Calculated properties

| Formula | Space group | Method | Atomic volume [Å^3/atom] |
|---|---|---|---|
| ordered GeS0.5Se0.5 | Pmm2 | DFT (PBEsol) | 21 |
| KLaTi2O6 | Amm2 | DFT (PBEsol) | 12 |